crystal & symmetry & theory & density [g/cm3] & energy relative to competing phases [meV per atom] & cohesive energy E$_c$ [eV atom⁻¹] \\
\hline
AlGeLuO$_5$ & Pbam & r2SCAN & 7.13 & -4 & 6.24 \\